Computed values

Q: What does transition-state theory on ωB97M-V//r2SCAN+rVV10 give for HfCl4 adsorbed on a full inhibitor layer of hexafluoroacetylacetone (enol) (bound by Hhfac + OH* → C5HO2F6* + H2O; 2.5 per nm²), less one molecule per cell, on amorphous HfO2 with 6.7 OH per nm² (1.19 nm² cell) (remark: not checked against measurements; one patch of a glass that a learned potential made; the reference layer relaxed to a lower form; with estimated vibrations)?
A: The Arrhenius parameter E_a of molecular desorption at 250 °C is 1.77 eV, the common logarithm of k_des in s⁻¹ for the molecularly adsorbed species leaving intact at 150 °C is -4.0, the common logarithm of k_des in s⁻¹ for the molecularly adsorbed species leaving intact at 250 °C is 0.1 and the common logarithm of k_des in s⁻¹ for the molecularly adsorbed species leaving intact at 350 °C is 2.8.